{"formula": "aminated monoclinic HfO2 (001), bearing 3.8 bridging NH2 per nm² and 3.8 bridging OH per nm²", "case": "etch step *Hf + *NH2 + HCl(g) → *Hf-Cl + NH3(g) (HCl turning NH2 into NH3), surface area of 1.06 nm² per cell", "xc": "ωB97M-V//r²SCAN+rVV10", "remark": "not checked against measurements; a better way to the gas may need less; no saddle was found; the barrier from the intact adsorbed state is unknown; the surface is metastable, as it has a lower form", "overall activation energy with desorption included, taken as the largest climb from any state to a later one [eV]": 1.27}
{"formula": "Li-Pd compound Li3Pd", "sg": "Fm-3m", "case": "crystal structure from r2SCAN", "xc": "HSE06 + Boltzmann transport with a constant mean free path", "remark": "the same calculation in r2SCAN missed its lab check", "apparent carrier density 1/(e·abs(⟨RH⟩)) at 295 K [×10²² cm⁻³]": 2.24, "Hall mobility at 295 K normalized to a 1 nm mean free path [cm2/V·s]": 2.10}
{"formula": "aluminum antimonide", "sg": "F-43m", "case": "substitutional Si impurity at the Sb site, [defect] = 1×10²⁰ cm⁻³, q = -1, ignoring scattering from mobile carriers", "xc": "HSE06 (partly with r²SCAN force constants) + T-matrix and Boltzmann transport", "remark": "the same calculation in r2SCAN missed its lab check on dopants that give free carriers", "κ_lat at room temperature with the defects modeled as pure mass disorder [W m⁻¹ K⁻¹]": 35.7}
{"formula": "WF6 on amorphous SiO2 with 4.1 Si-CH3 groups/nm²", "case": "molecularly adsorbed at 0.69 per nm²", "xc": "r²SCAN+rVV10", "remark": "one small patch, and a learned potential made the glass", "energy cost of deforming the surface to its adsorbed geometry [eV]": 0.05, "adsorbate deformation energy [eV]": 0.01, "adsorbate-slab interaction energy, excluding deformation energies [eV]": -0.54, "ΔEc,nl on adsorption (nonlocal dispersion term) [eV]": -0.39}
{"formula": "nickel monoaluminide", "sg": "Pm-3m", "case": "substitutional Ar impurity at the Ni site", "xc": "r²SCAN", "relaxation volume V_rel calculated with a supercell of 216 lattice sites [Å3]": 17.0, "d_min(defect–Al) [Å]": 2.66, "Bader charge of the Ar defect atom [e]": -0.43}
{"formula": "amorphous InGaZnO4", "case": "O atom (bonded to 1 In, 1 Ga and 2 Zn; 3.25 Å from the defect) at an O vacancy holding two H (charge 0; as one H on metal and a hydroxyl; the missing O was bonded to 3 In; nearest metals In at 2.0 Å, In at 2.1 Å, In at 2.3 Å, Zn at 3.0 Å and Zn at 3.2 Å)", "xc": "r²SCAN", "remark": "not checked against measurements; a learned potential made the glass; it may ionize in a larger cell; includes a lasting rearrangement of the glass; with the core hole its sign may differ", "initial-state O 1s core-level shift (CLS) from the mean O binding energy in the defect-free film [eV]": -0.13, "initial-state oxygen 1s core-electron binding energy minus that of the same atom without the defect [eV]": -0.52}
{"formula": "gas-phase reaction Te(iBu)2 → TeH(iBu) + Me2C=CH2", "xc": "ωB97M-V//PBE0-D3(BJ)", "remark": "not checked against measurements", "enthalpy of reaction at 298 K [kJ mol⁻¹]": 78.3, "Gibbs energy change on reaction at 298 K and 1 bar [kJ mol⁻¹]": 23, "Gibbs energy change on reaction at 500 K and 1 bar [kJ mol⁻¹]": -17, "Gibbs energy change on reaction at 700 K and 1 bar [kJ mol⁻¹]": -57}
{"formula": "dissociation of adsorbed AlH(CH3)2I into adsorbed Al(CH3)2I and an adsorbed H atom on Al-terminated γ-TiAl(110)", "xc": "rev-vdW-DF2", "remark": "this method missed its lab check; an adsorbate has partly split; a reactant or product has no intact minimum", "energy barrier for the surface reaction from the adsorbed initial state [eV]": 0.01}
{"formula": "clean Ru(0001)", "case": "reaction Ru(PhEt)(Et-chd) → Ru(PhEt)* + Et-chd* (Ru(PhEt)(Et-chd) = (1-ethyl-1,4-cyclohexadiene)(ethylbenzene)ruthenium) at a full inhibitor layer of aniline (bound by aniline → C6H6N* + ½ H2; 1.9 per nm²), less one molecule per cell,, A = 1.57 nm² per cell", "xc": "optB88-vdW//r²SCAN+rVV10", "remark": "not checked against measurements", "reaction energy from the separated reactants to the adsorbed products [eV]": -2.76}
{"formula": "cubic diamond (carbon)", "case": "Al interstitial defect", "xc": "DD-RSH-CAM", "remark": "a lower state may be missing; not converged with the cell's size; this method missed its lab check", "transition level ε(0/1−) measured from the VBM [eV]": 2.58, "transition level ε(0/1−) measured down from the CBM [eV]": 2.97, "transition level ε(1−/2−) measured from the VBM [eV]": 4.70, "transition level ε(1−/2−) measured down from the CBM [eV]": 0.85}
{"formula": "dissociation of adsorbed SiBr3N(CH3)2 into SiBr2N(CH3)2* and Br* on Si-terminated t-WSi2(112) (tetragonal)", "xc": "r²SCAN+rVV10//rev-vdW-DF2", "remark": "not checked against measurements", "ΔEr (each adsorbed species calculated separately) [eV]": -1.77}
{"formula": "the reaction SiClI2* → SiClI* + I* on Si-terminated tetragonal MoSi2(112)", "xc": "RPBE//rev-vdW-DF2", "remark": "not checked against measurements", "ΔEr (each adsorbed species calculated separately) [eV]": -0.59}